Relaxed structures from a DFT study of interstitial O near the interface of SiO2 on 4H-SiC(11-20)

They can include metastable forms and reference structures, such as a clean host or a free molecule. Learned potentials proposed many of the starting structures, and made any amorphous part.

A periodic cell (C80H4O58Si106, charge -1, net moment 1 μB), relaxed in HSE06:
248
Lattice="10.6618 0 0 0 10.0772 0 0.455 0.5969 26.1351" pbc="T T T"
C 8.096 2.109 0.534
Si 2.794 0.145 0.633
C 2.819 2.069 0.59
C 6.409 9.514 0.619
Si 8.111 0.203 0.73
Si 4.565 5.18 0.74
C 4.545 7.069 0.669
C 10.044 7.215 0.749
Si 6.337 7.614 0.678
C 1.072 9.506 0.75
Si 1.016 2.63 0.772
Si 6.322 2.719 0.784
C 0.928 4.526 0.775
C 6.329 4.589 0.834
Si 9.915 5.345 0.802
Si 1.169 7.662 0.905
Si 9.013 2.722 2.147
Si 5.44 0.141 2.17
Si 0.121 0.162 2.224
Si 3.687 2.66 2.196
C 3.677 4.543 2.247
C 7.265 7.101 2.23
Si 9.042 7.763 2.247
C 3.667 9.608 2.199
C 9.008 9.65 2.234
C 0.111 2.046 2.252
C 5.451 2.028 2.263
C 9.019 4.613 2.275
Si 1.905 5.151 2.29
Si 7.243 5.217 2.325
Si 3.713 7.704 2.263
C 1.98 7.021 2.379
C 2.786 2.052 3.741
C 8.119 2.08 3.715
C 6.348 9.608 3.725
Si 2.793 0.159 3.756
Si 8.116 0.188 3.763
Si 1.002 2.675 3.788
Si 6.342 2.677 3.79
C 1.013 4.554 3.802
C 6.336 4.566 3.817
Si 4.566 5.193 3.795
Si 9.908 5.204 3.816
C 4.607 7.091 3.782
C 9.912 7.106 3.786
Si 1.034 7.707 3.836
Si 6.373 7.724 3.776
C 1.024 9.593 3.75
Si 0.109 0.171 5.272
Si 5.46 0.162 5.291
C 0.096 2.024 5.274
C 5.46 2.055 5.318
Si 3.68 2.68 5.298
Si 9.008 2.691 5.284
C 3.68 4.573 5.327
C 9.001 4.576 5.323
Si 7.236 5.199 5.339
C 7.25 7.096 5.312
Si 3.69 7.711 5.321
Si 9.022 7.724 5.323
C 3.687 9.597 5.29
C 9 9.612 5.292
Si 1.887 5.178 5.353
C 1.913 7.095 5.365
Si 2.801 0.17 6.828
Si 8.132 0.17 6.839
C 2.804 2.039 6.818
C 8.129 2.065 6.834
Si 0.997 2.586 6.828
C 0.955 4.397 6.757
Si 9.932 5.189 6.846
C 9.93 7.108 6.848
Si 6.364 7.722 6.849
C 6.357 9.612 6.831
C 0.995 9.688 6.804
Si 6.354 2.691 6.856
C 6.355 4.577 6.866
Si 4.576 5.202 6.875
C 4.583 7.102 6.857
Si 1.026 7.815 6.864
O 1.606 6.256 7.961
Si 5.489 0.195 8.378
C 10.773 2.046 8.406
C 5.482 2.066 8.395
Si 3.677 2.66 8.375
Si 9.02 2.692 8.383
C 3.741 4.531 8.398
C 9.034 4.584 8.391
Si 1.887 4.701 8.358
Si 7.254 5.207 8.396
C 7.263 7.102 8.382
Si 9.041 7.722 8.382
Si 3.769 7.816 8.396
C 9.016 9.608 8.379
C 3.72 9.677 8.383
Si 10.783 10.256 8.387
C 1.956 7.522 8.452
C 2.804 2.052 9.924
C 8.129 2.069 9.926
Si 1.021 2.66 9.949
Si 6.355 2.697 9.936
C 6.371 4.582 9.94
Si 4.591 5.206 9.913
Si 9.945 5.21 9.922
C 4.615 7.104 9.907
C 9.95 7.112 9.92
Si 6.386 7.728 9.918
C 6.36 9.619 9.92
Si 2.806 10.262 9.931
Si 8.135 10.251 9.916
C 1.017 4.524 9.995
Si 1.024 7.836 10.002
C 1.007 9.695 9.966
Si 3.676 2.689 11.434
C 7.298 7.108 11.446
Si 3.716 7.714 11.429
Si 5.452 10.258 11.45
C 5.452 2.073 11.48
C 10.768 2.087 11.539
Si 9.009 2.704 11.461
C 3.705 4.574 11.462
C 9.041 4.588 11.455
Si 1.93 5.212 11.468
Si 7.269 5.209 11.462
C 1.939 7.112 11.475
Si 9.066 7.738 11.456
C 3.69 9.602 11.461
C 9.014 9.625 11.457
Si 10.778 10.291 11.498
C 2.74 2.042 12.916
C 4.663 7.042 12.902
Si 6.395 7.746 12.947
C 8.087 2.054 12.996
Si 6.336 2.694 13.03
C 6.386 4.578 13.02
Si 4.606 5.166 12.999
Si 9.965 5.236 12.959
C 9.968 7.119 13.004
Si 1.086 7.748 13.02
C 1.009 9.625 13.018
C 6.313 9.636 12.986
Si 2.774 10.24 12.987
Si 8.091 10.234 12.982
Si 1.022 2.736 13.066
C 1.095 4.631 13.059
Si 3.574 2.606 14.43
Si 8.984 2.74 14.434
Si 3.87 7.691 14.393
C 9.046 4.621 14.473
Si 7.294 5.31 14.489
C 2.088 7.216 14.542
C 7.272 7.171 14.499
Si 9.032 7.71 14.518
C 3.724 9.533 14.485
C 8.996 9.566 14.464
Si 10.705 10.228 14.51
C 10.729 2.049 14.597
C 5.362 2.052 14.561
C 3.734 4.508 14.587
Si 2.001 5.333 14.596
Si 5.452 10.232 14.568
H 8.501 9.942 15.366
H 2.892 2.1 15.638
O 4.768 7.282 15.735
O 0.97 5.075 15.83
O 9.706 6.933 15.848
O 3.064 9.495 15.793
O 6.208 9.48 15.826
O 5.491 2.704 15.856
O 6.441 5.024 15.857
Si 10.026 5.326 15.901
O 0.567 9.476 15.865
O 0.34 2.446 15.988
O 8.46 2.357 15.961
Si 5.001 4.289 15.974
Si 6.303 7.836 15.96
Si 1.793 8.424 15.953
Si 9.69 2.828 16.93
O 9.611 4.444 17.212
O 4.372 4.604 17.419
O 6.938 7.514 17.427
O 1.673 7.64 17.353
O 9.684 2.094 18.336
Si 1.72 7.811 18.949
Si 7.157 8.132 18.915
Si 4.55 4.285 18.978
O 8.594 8.888 18.99
O 3.291 8.055 19.248
O 5.847 9.056 19.164
O 3.999 2.823 19.294
O 6.108 4.331 19.374
O 0.614 8.925 19.356
O 3.719 10.448 19.628
O 1.389 6.486 19.829
Si 9.32 2.137 19.901
O 3.731 5.331 19.869
Si 4.399 9.036 19.873
Si 9.825 9.227 20.007
O 7.771 2.478 20.147
O 7.195 7.082 20.134
Si 3.308 1.758 20.256
O 1.719 2.005 20.264
O 9.685 0.684 20.452
O 10.176 3.223 20.727
Si 6.873 3.708 20.654
Si 2.462 5.72 20.779
Si 0.994 2.998 21.311
O 7.732 4.881 21.334
O 1.748 4.419 21.393
O 9.727 8.438 21.403
O 4.584 8.669 21.433
Si 7.171 6.367 21.583
O 3.733 1.792 21.809
O 5.82 3.243 21.761
O 3.019 6.623 22.005
O 5.654 6.383 22.155
Si 4.402 7.38 22.392
Si 5.009 2.216 22.684
O 8.107 7.023 22.719
O 1.011 2.325 22.789
Si 8.987 8.369 22.829
O 5.91 0.937 23.011
O 7.989 9.59 23.146
O 4.389 7.882 23.92
Si 7.199 0.67 23.951
O 8.085 2.028 23.954
O 4.533 2.914 24.043
O 10.125 8.282 23.978
O 10.039 3.77 24.068
Si 0.859 3.14 24.176
O 2.226 4.02 24.352
O 7.594 4.556 24.459
Si 8.646 3.303 24.779
Si 3.637 3.663 25.142
Si 3.953 8.339 25.398
Si 10.296 8.972 25.425
O 6.481 10.469 25.401
O 4.316 5.087 25.549
Si 7.764 5.782 25.535
O 7.441 7.401 25.483
O 0.959 9.945 25.542
O 3.867 9.976 25.494
O 9.14 10.104 25.54
O 0.766 2.444 25.634
H 6.009 2.887 25.748
O 9.372 5.639 25.699
O 2.465 7.737 25.716
H 1.899 5.524 26.037

A periodic cell (C80H4O58Si106, charge -2), relaxed in HSE06:
248
Lattice="10.6618 0 0 0 10.0772 0 0.455 0.5969 26.1351" pbc="T T T"
C 8.104 2.112 0.529
Si 2.801 0.148 0.631
C 2.826 2.075 0.59
C 6.418 9.517 0.612
Si 8.119 0.205 0.726
Si 4.571 5.186 0.741
C 4.551 7.074 0.661
C 10.05 7.22 0.731
Si 6.344 7.617 0.675
C 1.077 9.514 0.737
Si 1.024 2.638 0.784
Si 6.33 2.723 0.785
C 0.937 4.532 0.786
C 6.336 4.593 0.832
Si 9.923 5.349 0.802
Si 1.174 7.669 0.9
Si 5.45 0.143 2.168
Si 0.131 0.166 2.219
Si 3.697 2.665 2.201
Si 9.022 2.724 2.151
C 3.684 4.548 2.246
C 7.272 7.104 2.218
Si 9.051 7.767 2.236
C 3.676 9.615 2.19
C 9.019 9.654 2.221
C 5.46 2.032 2.259
C 0.12 2.053 2.261
C 9.028 4.616 2.271
Si 1.912 5.164 2.305
Si 7.253 5.222 2.326
Si 3.717 7.71 2.261
C 1.983 7.032 2.371
C 2.794 2.058 3.741
C 8.131 2.075 3.708
C 1.029 9.607 3.733
C 6.363 9.611 3.713
Si 2.8 0.163 3.755
Si 8.134 0.184 3.765
Si 1.012 2.685 3.805
Si 6.354 2.677 3.79
C 1.021 4.564 3.821
C 6.349 4.567 3.814
Si 4.579 5.201 3.795
Si 9.914 5.211 3.817
C 4.611 7.097 3.77
C 9.918 7.111 3.76
Si 1.041 7.716 3.847
Si 6.375 7.728 3.771
Si 0.147 0.183 5.287
Si 5.467 0.16 5.281
C 0.123 2.068 5.311
C 5.468 2.057 5.311
Si 3.691 2.689 5.302
Si 9.016 2.686 5.286
C 3.692 4.576 5.318
C 9.013 4.553 5.313
Si 7.25 5.205 5.342
C 7.248 7.099 5.292
Si 3.69 7.719 5.322
Si 9.021 7.715 5.304
C 3.707 9.61 5.272
C 9.018 9.62 5.294
Si 1.913 5.218 5.358
C 1.92 7.103 5.359
C 1.085 9.697 6.74
Si 2.818 0.181 6.817
Si 8.108 0.186 6.84
C 2.818 2.071 6.833
C 8.127 2.075 6.82
C 9.871 7.021 6.762
C 4.61 7.099 6.832
C 6.342 9.612 6.814
Si 1.02 2.667 6.876
Si 6.36 2.688 6.857
C 1.03 4.553 6.871
C 6.362 4.575 6.867
Si 4.59 5.207 6.861
Si 9.908 5.182 6.85
Si 6.382 7.722 6.851
Si 0.987 7.764 6.954
C 10.795 2.046 8.406
C 5.479 2.052 8.393
Si 3.706 2.679 8.375
Si 9.03 2.671 8.386
C 3.719 4.548 8.391
C 9.025 4.557 8.394
Si 1.943 5.179 8.407
Si 7.265 5.223 8.399
C 2.026 7.018 8.4
C 7.275 7.108 8.38
Si 3.72 7.706 8.377
Si 9.129 7.765 8.389
O 0.146 8.391 8.393
C 3.688 9.609 8.375
C 8.904 9.7 8.379
Si 5.464 10.234 8.377
Si 10.796 10.156 8.392
Si 0.987 7.767 9.847
C 2.81 2.068 9.901
C 8.12 2.074 9.941
Si 1.015 2.67 9.941
Si 6.354 2.69 9.938
C 1.036 4.556 9.948
C 6.368 4.576 9.937
Si 4.595 5.206 9.922
Si 9.913 5.18 9.94
C 4.616 7.097 9.909
Si 6.389 7.723 9.908
C 6.337 9.615 9.933
Si 2.809 10.257 9.935
Si 8.104 10.261 9.92
C 9.879 7.016 10.015
C 1.073 9.709 10.042
Si 3.672 2.687 11.426
Si 3.693 7.71 11.417
C 5.447 2.066 11.485
C 10.766 2.092 11.531
Si 8.999 2.685 11.475
C 3.699 4.566 11.462
C 9.026 4.553 11.479
Si 1.927 5.227 11.464
Si 7.262 5.206 11.464
C 1.925 7.11 11.451
C 7.275 7.102 11.461
Si 9.047 7.719 11.475
C 3.696 9.602 11.471
C 9.012 9.619 11.46
Si 5.445 10.246 11.458
Si 10.795 10.276 11.5
C 2.732 2.035 12.908
C 4.647 7.037 12.903
Si 6.377 7.739 12.949
C 8.079 2.037 13.011
Si 6.329 2.684 13.033
C 6.376 4.569 13.026
Si 4.597 5.164 12.994
Si 9.95 5.231 12.967
C 9.956 7.112 13.031
Si 1.077 7.744 12.99
C 0.999 9.621 13.044
C 6.311 9.629 12.996
Si 2.764 10.23 12.983
Si 8.091 10.218 12.984
Si 1.014 2.731 13.057
C 1.082 4.626 13.053
Si 3.564 2.597 14.42
Si 8.976 2.729 14.441
Si 3.855 7.686 14.388
C 9.034 4.611 14.486
Si 7.282 5.304 14.492
C 2.075 7.213 14.536
C 7.26 7.164 14.506
Si 9.024 7.704 14.532
C 3.716 9.528 14.486
C 8.988 9.559 14.48
Si 10.698 10.217 14.523
C 5.35 2.045 14.564
C 10.723 2.042 14.599
C 3.72 4.501 14.584
Si 1.986 5.335 14.585
Si 5.444 10.224 14.568
H 8.486 9.939 15.376
H 2.878 2.094 15.628
O 4.752 7.278 15.738
O 0.959 5.074 15.826
O 3.05 9.493 15.793
O 6.193 9.475 15.837
O 5.477 2.699 15.861
O 6.426 5.018 15.862
Si 10.014 5.323 15.906
O 9.683 6.926 15.876
Si 1.781 8.419 15.943
O 0.553 9.473 15.892
O 8.46 2.348 15.977
O 0.342 2.444 15.991
Si 4.985 4.284 15.965
Si 6.287 7.83 15.956
Si 9.695 2.825 16.931
O 9.615 4.439 17.224
O 1.674 7.631 17.349
O 4.359 4.597 17.417
O 6.918 7.51 17.431
O 9.697 2.094 18.343
Si 1.719 7.808 18.939
Si 7.148 8.137 18.908
Si 4.548 4.281 18.972
O 8.589 8.89 18.985
O 3.291 8.048 19.249
O 5.844 9.068 19.168
O 4.012 2.814 19.298
O 6.106 4.336 19.37
O 0.613 8.924 19.351
O 3.698 10.442 19.632
O 1.387 6.487 19.828
Si 9.322 2.136 19.902
O 3.725 5.319 19.871
Si 4.394 9.035 19.87
Si 9.822 9.226 19.998
O 7.773 2.483 20.144
O 7.188 7.091 20.133
Si 3.309 1.758 20.26
O 1.722 2.016 20.269
O 9.681 0.681 20.453
Si 6.873 3.713 20.649
O 10.173 3.217 20.741
Si 2.459 5.721 20.778
Si 0.994 3.001 21.321
O 7.731 4.887 21.327
O 1.739 4.427 21.4
O 9.726 8.433 21.392
O 4.583 8.67 21.43
Si 7.169 6.373 21.579
O 3.739 1.79 21.81
O 5.819 3.249 21.756
O 3.019 6.625 22.002
O 5.652 6.383 22.152
Si 4.401 7.383 22.392
Si 5.015 2.221 22.685
O 8.106 7.03 22.713
O 1.022 2.327 22.797
Si 8.989 8.374 22.822
O 5.921 0.946 23.005
O 7.994 9.599 23.131
Si 7.21 0.677 23.948
O 8.093 2.036 23.945
O 4.392 7.888 23.915
O 4.535 2.92 24.04
O 10.131 8.292 23.964
O 10.046 3.773 24.063
Si 0.866 3.147 24.184
O 2.234 4.027 24.352
O 7.603 4.562 24.454
Si 8.654 3.308 24.782
Si 3.642 3.667 25.148
Si 3.958 8.345 25.398
Si 10.303 8.979 25.416
O 6.489 10.472 25.392
O 4.325 5.092 25.546
Si 7.771 5.785 25.537
O 7.447 7.403 25.474
O 0.964 9.956 25.526
O 3.873 9.983 25.485
O 9.144 10.11 25.526
O 0.771 2.457 25.641
H 6.019 2.894 25.745
O 9.38 5.638 25.697
O 2.468 7.746 25.706
H 1.919 5.53 26.054

A periodic cell (C80H4O58Si106, charge +1, net moment 1 μB), relaxed in HSE06:
248
Lattice="10.6618 0 0 0 10.0772 0 0.455 0.5969 26.1351" pbc="T T T"
C 8.131 2.096 0.532
Si 2.837 0.128 0.59
C 2.854 2.053 0.582
C 6.454 9.499 0.595
Si 8.151 0.191 0.708
Si 4.599 5.165 0.723
C 4.584 7.052 0.651
C 10.08 7.202 0.735
Si 6.374 7.6 0.659
C 1.108 9.49 0.68
Si 1.052 2.617 0.766
Si 6.359 2.706 0.773
C 0.96 4.508 0.781
C 6.363 4.575 0.829
Si 9.949 5.332 0.794
Si 1.207 7.646 0.869
Si 0.161 0.148 2.136
Si 5.491 0.128 2.14
Si 9.049 2.71 2.137
Si 3.725 2.643 2.178
C 3.71 4.525 2.241
C 7.303 7.089 2.22
Si 3.752 7.688 2.232
Si 9.077 7.755 2.227
C 3.72 9.592 2.156
C 9.052 9.641 2.219
C 0.145 2.031 2.253
C 5.49 2.015 2.26
C 9.053 4.602 2.278
Si 1.937 5.133 2.285
Si 7.276 5.207 2.313
C 2.016 7.001 2.351
C 1.076 9.571 3.629
Si 2.848 0.144 3.693
Si 8.171 0.183 3.745
C 2.817 2.036 3.731
C 8.159 2.075 3.726
C 6.417 9.6 3.7
Si 1.033 2.654 3.79
Si 6.377 2.669 3.779
C 1.032 4.532 3.816
C 6.372 4.557 3.819
Si 4.6 5.176 3.775
Si 9.93 5.195 3.812
C 4.647 7.072 3.758
C 9.938 7.1 3.787
Si 1.066 7.686 3.786
Si 6.412 7.716 3.754
Si 0.18 0.124 5.129
Si 5.535 0.159 5.243
C 3.803 9.583 5.203
C 0.145 2.014 5.322
C 5.485 2.051 5.314
Si 3.698 2.668 5.282
Si 9.039 2.678 5.298
C 3.704 4.554 5.317
C 9.032 4.571 5.344
Si 1.924 5.155 5.337
Si 7.254 5.202 5.34
C 1.956 7.046 5.312
C 7.268 7.1 5.319
Si 3.734 7.698 5.276
Si 9.042 7.728 5.317
C 9.049 9.619 5.31
C 1.237 9.475 6.482
Si 2.932 10.21 6.708
C 2.804 2.03 6.819
C 4.585 7.105 6.845
Si 1.058 7.659 6.818
Si 6.361 7.74 6.839
C 6.371 9.629 6.835
Si 8.153 0.195 6.856
C 8.134 2.087 6.865
Si 0.987 2.591 6.919
Si 6.348 2.693 6.854
C 1.015 4.537 6.891
C 6.349 4.583 6.876
Si 4.573 5.207 6.851
Si 9.909 5.207 6.875
C 9.918 7.117 6.874
O 0.769 0.312 7.426
C 5.439 2.078 8.403
Si 3.654 2.69 8.362
Si 8.943 2.773 8.434
C 3.67 4.585 8.396
C 8.98 4.64 8.418
Si 1.894 5.215 8.413
Si 7.216 5.249 8.4
C 1.898 7.126 8.414
C 7.231 7.137 8.396
Si 3.677 7.739 8.368
Si 9.014 7.751 8.408
C 3.655 9.626 8.364
Si 5.442 10.26 8.371
C 8.941 9.643 8.463
C 10.68 2.219 8.577
Si 10.572 0.362 8.758
C 2.739 2.097 9.911
Si 6.299 2.722 9.941
C 6.327 4.608 9.949
Si 4.551 5.231 9.926
Si 9.889 5.251 9.942
C 4.561 7.123 9.912
Si 6.333 7.752 9.921
C 6.285 9.64 9.949
Si 2.74 10.282 9.906
C 8.059 2.099 9.973
Si 0.974 2.782 10.029
C 1.01 4.647 9.99
C 9.895 7.14 9.953
Si 0.998 7.762 9.95
Si 8.037 10.277 9.974
C 0.961 9.656 10.055
Si 3.62 2.721 11.43
Si 3.673 7.753 11.433
C 5.389 2.096 11.497
Si 8.958 2.732 11.493
C 3.663 4.601 11.477
C 9.003 4.615 11.483
Si 7.229 5.244 11.465
Si 1.904 5.269 11.505
C 7.251 7.137 11.46
C 1.903 7.154 11.489
Si 9.022 7.773 11.483
C 3.632 9.644 11.464
C 8.965 9.665 11.503
Si 5.39 10.277 11.471
C 10.731 2.123 11.588
Si 10.748 10.296 11.581
C 2.703 2.075 12.928
C 4.62 7.081 12.914
C 8.024 2.079 13.05
Si 6.293 2.741 12.988
C 6.339 4.602 13.035
Si 4.566 5.208 13.002
Si 9.922 5.274 12.992
C 9.928 7.155 13.029
Si 1.048 7.789 13.039
Si 6.358 7.766 12.967
C 6.271 9.661 13.008
Si 2.735 10.271 13.005
Si 8.05 10.256 13.03
Si 0.971 2.775 13.112
C 1.056 4.67 13.081
C 0.973 9.662 13.09
Si 3.493 2.679 14.43
Si 3.841 7.721 14.418
Si 8.944 2.773 14.484
C 9.011 4.649 14.501
Si 7.267 5.33 14.505
C 7.232 7.184 14.518
C 3.687 9.586 14.519
C 8.954 9.594 14.513
C 10.693 2.082 14.638
C 3.698 4.547 14.603
Si 1.952 5.387 14.62
C 2.058 7.263 14.556
Si 8.994 7.736 14.553
Si 5.454 10.215 14.605
Si 10.666 10.257 14.578
C 5.328 2.051 14.66
H 8.462 9.959 15.422
H 2.867 2.135 15.651
O 5.47 2.701 15.848
O 0.933 5.11 15.848
O 4.736 7.29 15.75
O 3.023 9.547 15.799
O 6.411 4.991 15.862
Si 9.986 5.356 15.944
O 9.67 6.961 15.873
O 0.529 9.505 15.926
O 6.185 9.476 15.864
O 8.425 2.389 16.004
O 0.304 2.49 16.015
Si 4.94 4.355 16.002
Si 6.279 7.83 16.001
Si 1.759 8.456 15.995
Si 9.66 2.853 16.984
O 9.574 4.472 17.243
O 4.321 4.579 17.441
O 6.925 7.484 17.439
O 1.675 7.632 17.36
O 9.682 2.1 18.366
Si 7.156 8.12 18.934
Si 4.533 4.248 19.015
Si 1.726 7.789 18.97
O 8.599 8.864 18.973
O 5.844 9.048 19.149
O 3.305 8.015 19.237
O 3.998 2.773 19.278
O 6.102 4.302 19.352
O 0.619 8.907 19.353
O 3.687 10.409 19.623
O 1.387 6.461 19.833
Si 9.31 2.109 19.938
O 3.714 5.287 19.897
Si 4.399 9.011 19.872
Si 9.825 9.195 20.006
O 7.758 2.447 20.147
O 7.191 7.067 20.14
Si 3.297 1.723 20.26
O 1.714 1.999 20.264
O 9.678 0.648 20.456
Si 6.868 3.687 20.646
O 10.162 3.187 20.771
Si 2.445 5.696 20.805
Si 0.991 2.972 21.332
O 7.737 4.857 21.313
O 1.725 4.403 21.42
O 9.722 8.388 21.386
O 4.599 8.638 21.424
Si 7.171 6.338 21.584
O 5.801 3.238 21.743
O 3.739 1.758 21.805
O 3.014 6.611 22.013
O 5.648 6.335 22.136
Si 4.412 7.349 22.382
Si 5.018 2.193 22.672
O 8.098 6.996 22.724
O 1.037 2.286 22.802
Si 8.992 8.334 22.82
O 5.938 0.925 22.987
O 8.017 9.571 23.138
Si 7.224 0.656 23.927
O 8.113 2.012 23.946
O 4.436 7.851 23.907
O 4.555 2.884 24.04
O 10.137 8.239 23.962
O 10.072 3.754 24.068
Si 0.886 3.114 24.18
O 2.249 4.001 24.359
O 7.622 4.538 24.454
Si 8.677 3.286 24.765
Si 3.666 3.647 25.13
Si 3.992 8.318 25.373
Si 10.336 8.951 25.39
O 6.518 10.453 25.384
O 4.349 5.068 25.542
Si 7.798 5.767 25.524
O 7.483 7.386 25.475
O 1.021 9.902 25.471
O 3.911 9.954 25.46
O 9.202 10.099 25.531
O 0.791 2.423 25.643
H 6.039 2.866 25.745
O 9.404 5.615 25.702
O 2.51 7.704 25.698
H 1.939 5.509 26.048
